Calculated properties

ωB97X-D3(BJ) run on transition state of the gas-phase silylation Ru(CH2CHCH2)2(cod) + SiH4 → Ru(CH2CHCH2)(SiH3)(cod) + CH3CHCH2, singlet path; cod: 1,5-cyclooctadiene finished: absolute frequency of the imaginary mode = 547 cm^-1, r_Ru–H (extra reactant–reactant bond) = 1.60 Å, MBO of the extra Ru–H bond between the two reactants = 0.41, r_C–Si (extra reactant–reactant bond) = 2.80 Å, MBO of the extra C–Si bond between the two reactants = 0.12, Hirshfeld partial charge summed over the first reactant's atoms = 0.12 e
r²SCAN+rVV10 on rev-vdW-DF2 geometries run on clean rutile GeO2(110), ordered monolayer of the thiol C6H6S (R-SH → RS* + H*, R = phenyl, H* on a surface anion), 2-molecule cell, 3.74 molecules/nm² (remark: this kind of calculation missed its lab check; sensitive to the slab's thickness; such changes were mostly too negative) finished: WF shift vs. uncoated substrate (flat-band vacuum-level step) = -1.90 eV
DD-PBE0 on HSE06 geometries run on wurtzite GaN, vacancy–In complex (VN–InGa), charge 0, spin 1/2, about Cs symmetry, nucleus: In with 3 N at 2.15 to 2.20 Å, part of the defect, 2.86 Å from the atom with the most spin (remark: the isotropic part lacks core polarization) finished: ¹¹⁵In isotropic hyperfine constant = 101 MHz, anisotropic ¹¹⁵In hyperfine interaction constant b (A∥ = a + 2b) = 40.4 MHz
DD-PBE0 on r²SCAN geometries run on an extra Au atom in amorphous HfSiO4, mean over cells' lowest sites (remark: not checked against measurements; a learned potential made the glass) finished: triple donor level (3+/2+) above Ev = 1.62 eV, double donor level (2+/1+) above Ev = 2.04 eV, transition level (1+/1-) above Ev = 4.48 eV
DFT-HSE06 run on beta-Ga2O3 (C2/m), Al on Ga's site next to Zn on Ga's site, charge +1, spin 1, on the Ga site with 4 O at a mean 1.84 Å and the Ga site with 6 O at a mean 2.00 Å, about C1 symmetry, nucleus: Zn with 4 O at 1.85 to 2.02 Å, part of the defect, 2.02 Å from the atom with the most spin (remark: the isotropic part lacks core polarization) finished: smallest-magnitude principal value of the ⁶⁷Zn hyperfine tensor = -10.9 MHz, principal component of A(⁶⁷Zn) with the second-largest absolute value = -12.5 MHz, ⁶⁷Zn A-tensor principal value (largest by magnitude) = -13.2 MHz
harmonic transition-state theory on RPBE//rev-vdW-DF2 run on reaction Si3H8* → SiH3SiH2* + SiH3* on Si-terminated NiSi2(111) precovered with 1.7 PF3 per nm², surface cell area 1.15 nm² (remark: an adsorbed state may be short-lived; only an estimate, as no saddle converged) finished: log10 kb (s⁻¹ per site, unit coverages) at 300 °C = -7.0
r²SCAN+rVV10 run on (101) surface of α-cristobalite SiO2 with 4.9 Q³ silanols per nm², reaction O-In(NMe2)2* + NH3 → O-In(NH2)(NMe2)* + HNMe2 (co-reactant's ligand exchange; following O-H* + In(NMe2)3 → O-In(NMe2)2* + HNMe2; the grafted In is bonded to one O and one OH of the surface), 1.63 nm² supercell (remark: the saddle covers only a later part of the step; the starting surface has a lower form) finished: TS bond length of the new In-N bond = 2.11 Å, TS bond length of the new H-O bond = 1.27 Å, TS bond length of the new H-N bond = 1.03 Å, TS bond length of the scissile N-H bond = 1.23 Å, TS bond length of the scissile O-H bond = 1.99 Å, TS bond length of the scissile In-N bond = 2.26 Å
DFT-r2SCAN run on extra Sn atom in hydrogenated amorphous silicon carbide (SiC:H) with 42% H, defect charge +2, EF at mid-gap, mean over cells (lowest-energy site in each) (remark: not checked against measurements; the glass is a bond-switching model) finished: insertion energy relative to bulk Sn = 4.75 eV, solution energy relative to a free tin atom = 1.62 eV
r²SCAN+rVV10 run on non-crystalline HfSiO4, reaction Si-O + HCl → Si-Cl + H-O of one molecule with one Si-O bond, before the reactant molecule is introduced, at a 1.62 Å bond chosen as representative, target Si bound to 4 O, leaving-group O shared by 2 Si with a bridging angle of 138° (remark: a learned potential made the glass) finished: q_Bader(attacked Si) = 3.26 e, leaving O Bader charge = -1.63 e
LAK on r²SCAN geometries run on a-InZnO (In:Zn = 2:1), In atom (bonded to 5 O; 3.65 Å from the defect) at an O vacancy holding one H (charge -1; as H on metal; the missing O was bonded to 3 In and 1 Zn; nearest metals In at 1.9 Å, In at 2.1 Å, In at 2.6 Å, Zn at 2.7 Å and In at 2.9 Å) (remark: such values missed their lab check, which had only other elements; a learned potential made the glass; it may ionize in a larger cell; metals trap two of the electrons, and in HSE06 such forms are almost never as stable as charge +1) finished: ¹¹⁵In quadrupolar coupling constant C_Q = 195 MHz
ωB97M-V/SMD//B3LYP-D4 run on aqueous cleavage of the Si-Ge bond of Si(OH)2-Ge on an edge of a ten-atom cage cut from silicon and capped with H, as on a (100) face, with Si elsewhere (a cluster model of SiGe) by OH⁻, 3 extra explicit H2O, [etchant] = 1 M, associative pathway (remark: this method missed its lab check; in ωB97M-V/SMD it lies below a neighboring minimum, so is no barrier from that side) finished: relative free energy of TS2 at 25 °C (Si-Ge cleavage, separated reactants taken as zero) = -14.2 kJ/mol
PBEsol ΔSCF on r²SCAN+rVV10 geometries run on bare (110)-oriented molybdenum surface, C atom (bonded to H, 2 C and Mo, and to Mo of the surface; one of 2 alike) of intact adsorbed Mo(C6H6)2, coverage 0.89 × 10¹⁴ cm⁻² (remark: its lab check passed, but had no case like this; partly dissociated, with a bond stretched by over 18%) finished: EB(C 1s) (EF = 0, calibrated to one experimental line) = 284.48 eV